DFT results

Q: What does GGA-PBEsol give for NbTi3O8 (Cmmm) (remark: doubtful)?
A: The D(E) averaged from about 0.4 eV below to about 0.4 eV above EF is 0.356 states/eV per atom.

Q: What does PBE+D3(BJ) give for In2GaSe2S (Cm)?
A: The distance from indium to the closest atom in its first coordination shell is 2.537 Å and the maximum first-shell bond length around indium is 2.764 Å.

Task: estimate the GGA-PBE result for NiAs-type barium monoxide (P6_3/mmc) ((0001) in-plane biaxial strain of +1%) (remark: doubtful).
Answer: static k value 34.2
Experimentally, unstrained BaO (Fm-3m) has a static permittivity of 34 (298 K).

Task: estimate the GGA-PBEsol result for CSi9 (I-4) (remark: doubtful).
Answer: static k value 14.9

Task: estimate the GGA-PBEsol result for ordered Ta0.5Nb0.5N (Pm) (+2% [100] uniaxial strain, lateral dimensions fixed).
Answer: D(E) averaged from about 0.4 eV below to about 0.4 eV above EF 0.136 states/eV per atom, strain energy 7.083 meV atom⁻¹ and σ_uniaxial (tensile > 0) 10.26 GPa

Q: What does GFN1-xTB (tight binding) give for In2AlP2As (P3m1)?
A: The shear modulus (VRH average) is 23.04 GPa, the E_VRH is 61.61 GPa, the elastic constant C11 is 95.91 GPa, the elastic constant C12 is 48.01 GPa, the elastic constant C13 is 42.60 GPa and the elastic constant C33 is 109.1 GPa.

Q: What does MACE-MPA-0 (machine-learned potential) give for MnVPAs (P3m1) (remark: without LO-TO splitting)?
A: The highest phonon wavenumber at q = 0 (without LO–TO splitting) is 324 cm⁻¹.

Q: What does rev-vdW-DF2 give for ZnSnS2 (P-6m2) (at a pressure of 1 GPa)?
A: The theoretical Eg is 0.30 eV.

Q: What does MACE-MPA-0 (machine-learned potential) give for TlScZr2O6 (Amm2)?
A: The ΔHf is -2.88 eV per atom.

Q: What does r²SCAN give for CrMoN2 (P-3m1) (at a pressure of 2 GPa) (remark: doubtful)?
A: The D(E) averaged from about 0.2 eV below to about 0.2 eV above EF is 0.634 states/eV per atom and the mean magnitude of the group velocity on the Fermi surface is 4.609 10⁵ m/s.

Q: What does GGA-PBEsol give for MgCdS2 (P3m1)?
A: The static k value is 8.0.

Task: estimate the GGA-PBEsol result for anatase (titania).
Answer: electron band mass 0.56 mₑ
In the lab, TiO2 (I41/amd) shows an electron mass of 1 m_e (anatase, smallest effective mass, slightly oxygen-deficient).